Calculated properties

4H-SiC, complex formed by a Si-site vacancy and Te incorporated on the Si sublattice, in the lowest form on its migration path by HSE (remark: not checked against measurements) → trace of the relaxation volume tensor for q = -2, EF at the VBM 5.1 Å^3, defect relaxation volume in charge state -2 at EF = E_CBM 4.4 Å^3
HfO2 in Pca21, no. 29, complex formed by an O-site vacancy and Mg incorporated on the Hf sublattice, in its lowest form at each charge by HSE (remark: not checked against measurements) → trace of the relaxation volume tensor for q = -2, EF at the VBM -0.8 Å^3, defect relaxation volume in charge state -2 at EF = E_CBM -3.7 Å^3, strain derivative of the defect formation energy, dE_f/dε, for biaxial tension in the (001) plane, q = -2, EF at the VBM 13 meV/%, ∂E_form/∂ε for [100] uniaxial loading with free lateral relaxation, tensile strain positive, charge -2, Fermi energy at the VBM 43 meV/%
diamond cubic Si in Fd-3m, no. 227, complex formed by interstitial Na and substitutional Ga, in its lowest form at each charge by HSE → relaxation volume in charge state 0 17.2 Å^3, dE_f/dε for biaxial strain in the (001) plane, tension positive, q = 0 -132 meV/%, strain derivative of the defect formation energy for uniaxial stress along [110] (tensile strain positive), charge state 0, minimum over defect orientations -64 meV/%, rate of change of the formation energy with uniaxial-stress tensile strain along [110], q = 0, highest value over orientations -60 meV/%
2H-AlN, complex formed by an Al-site vacancy and Fe incorporated on the Al sublattice, in the lowest form on its migration path by GGA-PBEsol (remark: a rival form or path lies close; not checked against measurements) → trace of the relaxation volume tensor for q = -3, EF at the VBM 8.0 Å^3, defect relaxation volume in charge state -3 at EF = E_CBM -11.8 Å^3